According to DFT-r2SCAN, NaBaFe4As4 in Cmmm has a states at the Fermi level of 0.44 per eV per atom.
According to DFT-r2SCAN, TiPdAg in P4/nmm has a wavelength (dip in reflectance) of 400 nm and a reflectance (dip in reflectance) of 38 %.
According to DFT-r2SCAN, KLiTiN2 in C2/m has an electron density of states mass of 1.4 m_e, an effective density of conduction states at 300 K of 4.2e+19 per cm³, a distance to the next conduction band of 0.62 eV, a hole mass of 1.6 m_e, a hole density of states mass of 5.8 m_e and an effective density of valence states at 300 K of 3.5e+20 per cm³.
According to DFT-r2SCAN, TiVInC in P-6m2 has an electrons per atom (filled shells, In 5p) of 2.3, a band centre from the Fermi level (filled shells, In 5p) of -3.29 eV, an electrons per atom (filled shells, C 2p) of 3.3 and a band centre from the Fermi level (filled shells, C 2p) of -4.07 eV.
At the r²SCAN+rVV10 shifted to the HSE06 gap level, C12H34Cl6O14Tb2 in P-1 shows a refractive index at 589 nm (at 28° from c) of 1.63, a refractive index at 589 nm (at 55° from b) of 1.66 and a refractive index at 589 nm (at 54° from a) of 1.68.
According to DFT-r2SCAN, CrAu8 in I4/mmm has a volume of 17.3 Å³ per atom.
At the r²SCAN+rVV10 level, C22H15NOS in P-1 shows a formation energy of 0.00 eV per atom.
At the r²SCAN+U shifted to the HSE06 gap level, CaMn2(P2O7)2 in P1 shows an onset of direct absorption at 1 per μm of 3.59 eV, a calculated onset above band gap of 0.39 eV, an onset of direct absorption at 10 per μm of 4.30 eV, a direct absorption at 589 nm of 0.00 per μm and an efficiency of an ideal solar cell 0.5 μm thick by direct absorption of 1.0 %.